Calculated properties

[r²SCAN] sodium hydrogen selenide [Cc]: formation energy = -0.70 eV/atom; vs expt.: NaHSe (II, R-3m): formation enthalpy = -27.8 kcal/mol
[r²SCAN] Ba2PdH4 [Pnma]: optical dielectric constant calculated with r2SCAN = 6.59
[r²SCAN] MgHg2 [I4/mmm]: formation energy = -0.13 eV/atom; vs expt.: formation enthalpy = -60.5 kJ/mol (298 K, Knudsen effusion mass spectrometry)
[r²SCAN] YMnGe [P63/mmc]: magnetic moment per atom = 0.00 μ_B/atom
[HSE] Hg2CoTaO6 [R-3]: theoretical energy gap = 2.74 eV
[r²SCAN] K2LiCuF6 [Fm-3m]: largest atom-resolved magnetic moment = 1.22 μ_B, net magnetization = 0.00 T, ferromagnetic stabilization energy relative to the lowest competing magnetic order = -6 meV per magnetic atom
[r²SCAN] Nb2Mn3Fe [P63/mmc]: magnetic moment per atom = 0.00 μ_B/atom
[r2SCAN+rVV10] TcOCl2·2H2O [C2/m] (remark: the magnetic order is undecided): largest atom-resolved magnetic moment = 0.25 μ_B, net magnetization = 0.04 T, absolute spin polarisation at the Fermi level = 6 %, ferromagnetic stabilization energy relative to the lowest competing magnetic order = 3 meV per magnetic atom
[r2SCAN+U+rVV10] Rb3CrCl5 [C2/c]: mass density = 3.10 g/cm³, energy relative to competing phases = 55 meV per atom
[r²SCAN] Ca2SiP4 [I-42d]: optical dielectric constant calculated with r2SCAN = 8.89
[GGA-PBE] YRh5 [F-43m]: shear modulus G = 13 GPa, E = 39 GPa
[r2SCAN+rVV10] rock-salt rubidium chloride: magnetic moment per atom = 0.00 μ_B/atom